Within r²SCAN+rVV10, Ga-doped antipolar orthorhombic Pbca ZrO2 with 6.25% Ga on the cation sites and 1.56% charge-compensating O vacancies on the O sites (clamped to the polar phase's (001) plane at +3% biaxial strain, in its own lowest orientation, one quasi-random Zr30Ga2O63 cell) (remark: not checked against measurements) is found to have a shortest axis of the pseudocubic unit cell of 4.899 Å, an intermediate axis length of the pseudocubic unit cell of 5.202 Å and a largest pseudocubic lattice parameter of 5.419 Å. Within LDA on r²SCAN+rVV10 geometries, a short-circuited Pt(111)/wurtzite AlN(0001)/Pt(111) capacitor (8 cation planes thick, fcc Pt strained to fit the film, abrupt single-domain model, with 1/3 H added for each outermost cation at its top interface, polarized toward the top interface) (remark: not checked against measurements; an electrode reconstructed; an electrode reconstructed in the reference capacitor) is found to have an n-type Schottky barrier shift at the top interface with respect to the stoichiometric case of -0.09 eV. An O atom (bonded to 4 In; to 3 In without the defect; 3.23 Å from the defect) at an O vacancy with one H 4.1 Å away (charge -1; as H on metal; the missing O was bonded to 1 In and 2 Ga; the metals nearest to the vacant site are In at 1.6 Å, In at 1.6 Å, In at 2.9 Å, In at 3.2 Å and Ga at 3.5 Å) in amorphous oxide of In and Ga in the atomic ratio 2:1 was studied in r²SCAN (remark: not checked against measurements; a learned potential made the glass; metals trap two of the electrons, and in HSE06 such forms are almost never as stable as charge +1; without the cell's charged background, about 0.2 eV higher per unit of positive charge; with the core hole its sign may differ), where its initial-state chemical shift of the O 1s binding energy from its mean in the defect-free film equals -0.09 eV and its initial-state ΔBE(O 1s) vs. the same atom without the defect equals -0.27 eV. Within rev-vdW-DF2, loss of the cyclic CCHCHCHCH ligand from adsorbed Pt(cyclo-CCHCHCHCH) to the Pt(111) surface, leaving Pt* (remark: the saddle has no imaginary mode on a rigid slab) is found to have a Pt–C distance in the transition state, breaking bond of 2.75 Å, a q_Bader(ads) at the TS of -0.07 e and a zero-point energy correction to the forward activation energy of -0.03 eV. The etch step *Ta + *OH + HF(g) + H2O(g) → *Ta-F + H2O(g) + H2O(g) (HF turning OH into H2O, with H2O as the proton's relay) on amorphous Ta2O5 with 4.7 OH per nm² (at a site with one Ta that starts bonded to O at 1.88, O at 1.89, O at 1.90, O at 1.91 and O at 2.05 Å, 1.27 nm² cell) was studied in HSE06-D3(BJ)//r²SCAN+rVV10 (remark: not checked against measurements; one patch of a glass that a learned potential made; the surface is metastable, as it has a lower form), where its simultaneous adsorption energy of both reactant molecules (below zero when bound) equals -1.44 eV, its reaction energy from separated reactants to separated products equals -0.36 eV, its ΔE_rxn (separated reactants → separated products, best site found) equals -0.53 eV and its reaction energy from separated reactants to adsorbed products equals -1.82 eV. Carbon on the silicon site neighboring substitutional vanadium on the silicon site in 4H-SiC (#186) (in its lowest form at each charge) was studied in r²SCAN (remark: not checked against measurements), where its relaxation volume in charge state 0 equals -6.3 Å³, its rate of change of formation energy with (001) in-plane biaxial tensile strain at charge 0 equals 128 meV/%, its minimum ∂E_form/∂ε over orientations, uniaxial tension along [100] with lateral relaxation, charge state 0 equals 20 meV/% and its rate of change of the formation energy with uniaxial-stress tensile strain along [100], q = 0, highest value over orientations equals 68 meV/%. An In atom (bonded to 5 O; 2.99 Å from the defect) at interstitial H (charge +1; as a hydroxyl; nearest metals Zn at 2.3 Å, In at 2.6 Å, In at 2.7 Å, In at 2.8 Å and In at 3.0 Å) in amorphous oxide of In and Zn in the atomic ratio 2:1 was studied in r²SCAN (remark: not checked against measurements; a learned potential made the glass; without the cell's charged background, about 0.2 eV higher per unit of positive charge; with the core hole its sign may differ), where its initial-state chemical shift of the In 1s binding energy from its mean in the defect-free film equals -0.12 eV and its initial-state ΔBE(In 1s) vs. the same atom without the defect equals 0.14 eV. Within r²SCAN on HSE06 geometries, the magnesium-titanium pair (MgHf–TiHf) in orthorhombic HfO2 (hafnium oxide) (#29) (charge -1, spin 1/2, about C1 symmetry, nucleus: Ti with 7 O at 1.78 to 2.52 Å, part of the defect, 3.53 Å from the atom with the most spin) (remark: not checked against measurements; this charge is never the stable one; the electron may be partly the host's own; the sign means little, as η is near 1) is found to have a ⁴⁷Ti quadrupolar coupling constant of -36.2 MHz. Within RPBE//rev-vdW-DF2, the reaction SiCl4* → SiCl3* + Cl* on Si-terminated tetragonal WSi2(112) precovered with 9.6 CO per nm² (1.24 nm² cell) (remark: the surface itself rearranges; the layer rearranges into a lower form than its reference; the layer has a lower arrangement that the search missed; the barrier may be too high, as the path starts above the reactants' lowest state; counts from the reactant's rearranged layer; the top may be too high, as its layer is in a higher form than the reactant's; the search may have missed a lower arrangement of the layer; may include a further rebuilding of the surface; the layer is metastable; the barrier may be too low, as DFT didn't follow the whole path; the reactant is unbound in this method, so this means little) is found to have an activation energy (Ea) relative to the adsorbed reactant state of 1.74 eV. Rh in place of one Si atom 2.1 Å below the Ru/Si-terminated CsCl-type RuSi(110) surface was studied in RPBE on rescaled rev-vdW-DF2 geometries (remark: the same calculation in rev-vdW-DF2 missed its lab check on pure metals), where its substitution energy E_sub (Rh on the Si site, elemental solid reference states) equals 1.94 eV and its segregation energy ΔE_seg referenced to a like site 4.2 Å beneath the surface (negative values favour this site) equals -0.21 eV. Within PBEsol on r²SCAN geometries, an Ir atom inserted into amorphous Al2SiO5 (charge +1, Fermi level at mid-gap, mean over cells' lowest sites) (remark: not checked against measurements; a learned potential made the glass) is found to have a heat of solution relative to bulk Ir of 4.06 eV and an E_sol vs. isolated Ir atom of -4.32 eV. the reaction Rh(acac)(cod)* → Rh(cyclo[CH2CH2CHCHCH2CHCHCH])(acac)* + H* on Rh(100) (acac: acetylacetonate, cod: 1,5-cyclooctadiene) was studied in RPBE//rev-vdW-DF2, where its activation energy (Ea) relative to the adsorbed reactant state equals 0.79 eV and its TS energy vs. gas-phase reactant equals 0.81 eV. Within r²SCAN on HSE06 geometries, tungsten at a substitutional site (WSi) in diamond cubic Si (charge -1, spin 1/2, about D2d symmetry, nucleus: Si with 4 Si at 2.35 to 2.36 Å, 4.52 Å from the atom with the most spin, mean of 8 alike) (remark: the isotropic part lacks core polarization) is found to have an isotropic hyperfine constant a(²⁹Si) of 2.44 MHz and an A_dip(²⁹Si) (A∥ = A_iso + 2A_dip) of -0.24 MHz. An O atom (bonded to 1 Ga and 3 Zn; 2.58 Å from the defect) at interstitial H (charge -1; as a hydroxyl; nearest metals Zn at 2.4 Å, Zn at 2.5 Å, Ga at 2.6 Å, Ga at 2.8 Å and Zn at 3.0 Å) in amorphous oxide of Ga and Zn in the atomic ratio 1:1 was studied in LAK on r²SCAN geometries (remark: such values missed their lab check; a learned potential made the glass; metals trap two of the electrons; includes a lasting rearrangement of the glass; the sign means little, as η is near 1), where its ¹⁷O quadrupolar coupling constant C_Q equals -3.42 MHz. gaseous MgCp(CF3) (name: (cyclopentadienyl)(trifluoromethyl)magnesium) was studied in G0W0@ωB97X-D3(BJ)//ωB97X-D3(BJ) (remark: not checked against measurements), where its binding energy of occupied level 8, counted from the highest, with levels of like energy grouped equals 15.7 eV, its binding energy of occupied level 9, counted from the highest, with levels of like energy grouped equals 17.8 eV, its binding energy of occupied level 10, counted from the highest, with levels of like energy grouped equals 18.0 eV, its binding energy of occupied level 11, counted from the highest, with levels of like energy grouped equals 18.5 eV, its binding energy of occupied level 12, counted from the highest, with levels of like energy grouped equals 18.6 eV and its binding energy of occupied level 13, counted from the highest, with levels of like energy grouped equals 22.1 eV. Within r²SCAN, interstitial silver near the interface between amorphous Al2O3 and the underlying amorphous InGa3Zn2O8 (1.5 Å into the amorphous InGa3Zn2O8 from interface 2, bonded to 4 O at charge +3, bonded to 3 O + 1 Zn at charge +1, Fermi level at the VBM of amorphous InGa3Zn2O8, against fcc Ag) (remark: one site in one model; includes a wider rearrangement of the stack; the defect moves or rebonds away from this site; not converged with the cell's size; not checked against measurements) is found to have a formation energy of the defect with charge q = +3 of -0.83 eV and a formation energy of the defect with charge q = +2 of -0.69 eV. An O atom (bonded to 4 In at 2.12 to 2.52 Å) in amorphous-phase In2O3 (defect-free, quenched sample 7) was studied in HSE06 on r²SCAN geometries (remark: such values missed their lab check; a learned potential made the glass), where its ¹⁷O quadrupolar coupling constant C_Q equals -3.77 MHz. Mo(NH2)(PF3)3_ads → Mo(NH2)(PF3)2_ads + PF3_ads on Mo2N(001) (β phase, Mo/N surface termination) was studied in rev-vdW-DF2 (remark: this method missed its lab check; further bonds break past the saddle), where its activation energy (Ea) relative to the adsorbed reactant state equals 1.02 eV. A Ga atom (bonded to 3 N at 1.86 to 1.87 Å; 2.4 Å from the defect's centre; 0.8 Å into the GaN from the interface at the Ga face (0001) of GaN) at an N vacancy (charge +3; 1.6 Å into the GaN from the interface at the Ga face (0001) of GaN) in a stack of Al0.25Ga0.75N coherently grown on (0001)-oriented GaN was studied in r²SCAN ΔSCF on HSE06 geometries (remark: atoms' shifts narrowly missed their lab check; one small model of the interface; the alloy is an ordered stand-in; a final state kept from drawing electrons into an empty level), where its Ga 2p BE shift (reference: mean line position inside defect-free GaN) equals 1.85 eV. NH2 adsorbed on Ru(10-15) precovered with 1.2 dmbd per nm² (1.69 nm² cell, dmbd: 2,3-dimethylbutadiene) was studied in rev-vdW-DF2 (remark: this method missed its lab check on clean surfaces; the clean surface's cell may differ in width), where its shift in adsorption energy vs. the clean surface (positive if weaker) equals 0.02 eV. An ordered monolayer of the phosphonic acid C6H7O3P (R-PO(OH)2 → RPO3* + H2, R = phenyl) on clean RuAl(110) surface (3.19 molecules per nm², 2 per cell) was studied in optB88-vdW on rev-vdW-DF2 geometries (remark: this kind of calculation missed its lab check; r2SCAN+rVV10's magnetism here may be an artefact; such changes were mostly too negative; noisy by about 0.05 eV; the molecules pull a cation off the surface, and may etch it), where its Φ_coated − Φ_uncoated equals -1.52 eV. Within r²SCAN+rVV10//rev-vdW-DF2, the reaction NiCl2(g) → NiCl2(s) (remark: this method missed its lab check, putting depositions too far uphill) is found to have a ZPE-uncorrected reaction energy (electronic energies only) of -2.61 eV, a ΔG_rxn (200 °C, each gas at 1 bar) of -1.61 eV, a ΔG_rxn (300 °C, each gas at 1 bar) of -1.41 eV and a ΔG_rxn (400 °C, each gas at 1 bar) of -1.22 eV. In on P's site at the In core of the 90° Shockley partial in cubic InP (indium phosphide) (#216) (Burgers vector 1/6⟨112⟩, line along ⟨110⟩, glide plane (111), core structure: glide set, with the double-period reconstruction, one defect per 16.7 Å of line) was studied in r²SCAN, where its nearest-neighbour distance of In in the bulk, charge state 0 equals 2.74 Å, its Lowdin charge of In, bulk defect in charge state 0 equals -0.16 e, its Hirshfeld moment on the In atom in the bulk crystal (q = 0) equals 0.51 μB and its relaxation volume Ω_rel in the bulk for charge state 0 equals 18.3 Å³. Substitutional iron on the tantalum site (FeTa) in ferroelectric SrBi2Ta2O9 was studied in r²SCAN with HSE06 band edges (remark: a charge may not be stable; such peaks were too low in GaN; this method missed its lab check on levels), where its vertical emission energy for radiative electron capture by the -1 state equals 0.81 eV.